Computed values

According to vdW-DF3-opt2, AlB4P3Sb2 in R3m has a calculated electronic band gap of 0.35 eV. According to LDA, Ca₂Mg₄Zn(0001) surface in R3̄m (7.4 Å film) (remark: doubtful) has a density of states within about 0.2 eV of the Fermi energy of 0.554 states/eV per atom. At the PET-OMAD-S (machine-learned potential) level, a substitutional Cl impurity at the Te site (Cl_Te) in Ga₂Se₂Te in I4₁md (1 in 8) shows an energy of substitution of -0.53 eV. According to r2SCAN+D3(BJ), SrN(001) surface in C2/m (6.6 Å film) has a WF of 1.79 eV. According to r²SCAN, Pt₄ZnAl₃ in I4/mmm has a mean atomic volume of 14.3 Å³/atom. At the r²SCAN level, a substitutional Ba impurity at the Lu site (Ba_Lu) (site 2 of 3) in La₂YLu₃O₉ in P3m1 (1 in 9) shows a unit-cell parameter a of 3.770 Å, a lattice parameter c of 17.61 Å and a volumetric strain based on volume per atom of 2.757 %. At the rVV10 level, a substitutional Te impurity at the Br site (Te_Br) (site 2 of 2) in FeZrBr₆ in C2/m (1 in 24) shows an energy of substitution of 2.21 eV. At the BEEF-vdW level, a substitutional Cr impurity at the Si site (Cr_Si) in thortveitite-type Sc₂Si₂O₇ (1 in 8) (remark: doubtful: it includes the strain energy of another functional's geometry) shows an energy of substitution of 3.40 eV. According to r²SCAN, the (100) surface of CoPd3Ni4 in I4/mmm (9.2 Å film) has a magnetic moment per atom of 0.81 μB per atom. According to PBE0, Sb substituting for S (site 1 of 3) in Zn2SSe in Pm (1 in 6) has a calculated occupied-unoccupied gap of 0.000 eV. According to mBEEF, a substitutional Nb impurity at the Al site (Nb_Al) (site 2 of 2) in CaAl₂O₄ in P2₁/m (1 in 8) has a total spin magnetic moment of the cell of 2 Bohr magnetons. At the SCAN+rVV10 level, Ba₂NbMoO₆ in Fm3̄m shows a density of states within about 0.4 eV of the Fermi energy of 0.143 states/eV per atom, a spin polarisation in the vicinity of the Fermi level of 46.75 % and a largest local magnetic moment (spin contribution) of 2.215 Bohr magnetons. According to GGA-PBEsol, TiVMoCo in F4̄3m (remark: without LO-TO splitting) has a highest-frequency Γ mode without LO–TO splitting of 269 cm^-1. According to WC, In₂Ga₃AsSb₄(100) surface in Imm2 (6.6 Å film) has a conduction band minimum below the vacuum level of 4.45 eV. At the r2SCAN+SOC level, YZnGa₃(100) surface in I4mm (12.5 Å film) shows a surface energy per unit area of 0.80 J/m2. According to r²SCAN, a neutral C antisite on the Si site (C_Si) (site 5 of 5) in Si₅C₃ in P3m1 (32-atom cell, Si-rich) (remark: doubtful) has a defect formation enthalpy ΔHf of 3.76 eV. According to HSE, LaPtRhGe₂ in P4/nmm has a calculated electronic band gap of 0.00 eV. At the PET-OMat-S (machine-learned potential) level, Ti₅Co₆Cu(001) surface in Immm (12.1 Å film) shows a surface energy per unit area of 2.00 J/m2. At the r²SCAN level, a neutral Ti vacancy (V_Ti) (site 2 of 2) in Ti₄Pd₅Zn in P4/mmm (40-atom cell, from the pure elements) shows a defect formation enthalpy ΔHf of 1.78 eV. According to GGA-PBEsol, orthorhombic SrCuO₂ has a density of states within about 0.4 eV of the Fermi energy of 0.164 states/eV per atom. According to vdW-DF3-opt2, ZrTaPtGe₂ in Cm (remark: doubtful: the cell and its end members may not have kept one structure) has an excess enthalpy over a mechanical mixture of C2/m Zr₂PtGe₂ and C2/m Ta₂PtGe₂ of 21.89 meV atom⁻¹. According to EAM (force field), Zr₄FeAg in P4/mcc (remark: doubtful: it relaxed to a cell whose proportions differ from the given one's by over 8%) has a mean atomic volume of 19.8 Å³/atom. At the HSE level, Ni₂Ge in P6̄2m shows a density of states within about 0.4 eV of the Fermi energy of 0.254 states/eV per atom. At the r2SCAN+D3(BJ) level, TaW₂S₃Se₃ in Cm shows a density of states within about 0.2 eV of the Fermi energy of 0.303 states/eV per atom. According to r²SCAN, MgSc₂Se₄ in P4̄2m has a mean atomic volume of 29.3 Å³/atom. At the HISS level, a neutral O vacancy (next to 2 Fe and 1 Hf) in PbFe2HfO6 in Amm2 (30-atom cell) (remark: not the ground state) shows a calculated maximum gap around the Fermi energy of 2.885 eV, a calculated occupied-unoccupied gap of 2.885 eV, a total spin magnetic moment of the cell of 28 Bohr magnetons and a largest local magnetic moment (spin contribution) of 4.034 Bohr magnetons. According to r2SCAN+rVV10, AuCuSi in F4̄3m (remark: doubtful) has a density of states within about 0.4 eV of the Fermi energy of 0.374 states/eV per atom. According to TASK, Pt₃Au(110) surface in Pmmm (4.6 Å film) has a WF of 5.38 eV. According to r²SCAN, the (100) surface of Al2BP2As in I-4m2 (3.6 Å film) has a conduction band minimum below the vacuum level of 3.43 eV. According to r²SCAN, RbLi₂F₃(100) surface in Immm (5.8 Å film) has a surface energy per unit area of 0.48 J/m2. According to GGA-PBEsol, HgAsP(112̄0) surface in R3m (5.2 Å film) has a surface energy per unit area of 0.37 J/m2. According to HSE, a neutral Cd vacancy (next to 1 Se and 3 Te) in Cd4HgSeTe4 in Cm (30-atom cell) has a calculated maximum gap around the Fermi energy of 1.065 eV and a calculated occupied-unoccupied gap of 0.000 eV.